We ran r²SCAN on monoclinic NiCo2Pd [P2_1/m] (remark: doubtful: it includes the strain energy of another functional's geometry) and found that its formation energy is 0.03 eV/atom.

We ran MACE-MPA-0 (machine-learned potential) on monoclinic Al2GaP3 [Cm] and found that its formation energy is -0.56 eV/atom.

We ran GGA-PBEsol on trigonal ZnHgSeTe [P3m1] and found that its formation energy is -0.28 eV/atom.

We ran LDA on rhombohedral ordered Ti0.5Hf0.5C [R3m] and found that its formation energy is -0.17 eV/atom.

When rhombohedral ordered Cd0.2Hg0.8S [R3m] is calculated with GGA-PBEsol, the formation energy is -0.29 eV/atom.

When rhombohedral ordered Ga1.5Al0.5O3 [R3] is calculated with GGA-PBEsol (remark: doubtful: it includes the strain energy of another functional's geometry), the formation energy is -2.20 eV/atom.

We ran MACE-MPA-0+D3(BJ) (machine-learned potential) on Mo2S3Se [Pmn21] and found that its formation energy is -0.91 eV/atom.

When trigonal Zr6C5N [P-3m1] is calculated with PW91 (remark: doubtful: it includes the strain energy of another functional's geometry), the formation energy is -1.12 eV/atom.